Formula	Symmetry	Case	Theory	Quadrupole coupling eQVzz/h of ²⁷Al [MHz]	Net spin on the atom (in its Voronoi cell) [electrons]
alpha-Al2O3	R-3c	Hf on Al's site next to La on Al's site, charge +2, spin 1/2, about C1 symmetry, nucleus: Al with 6 O at 1.77 to 2.23 Å, 2.23 Å from the atom with the most spin	r2SCAN on HSE06 geometries	-8.06	-0.004